{"formula": "InGa5Se3Te2S", "case": "two-dimensional crystal", "xc": "revPBE", "remark": "doubtful: it includes the strain energy of another functional's geometry", "mixing energy relative to isostructural In6Se3Te2S and Ga6Se3Te2S sheets [meV per atom]": 11.39}